Computed values

According to WC, AgCo (P-6m2) has a magnetic moment of 0.87 μB per atom.